## CuAl5 (space group I4/mcm)
hybrid DFT (HSE06) results
atomic volume: 16.4 Å³ per atom

## HgTlAlSeTe3 (space group P1)
HSEsol results
calculated direct band gap: 1.109 eV

## C49 zirconium disilicide, (001)-plane biaxial strain: -1%
DFT (PBEsol) results
remark: without LO-TO splitting
highest Γ-point phonon frequency: 449 cm⁻¹

## CuHg2GaTe2S2 (space group C2)
PET-OMat-S (machine-learned potential) results
polycrystalline transverse sound velocity: 1.720 km/s
Debye temperature (elastic): 190.4 K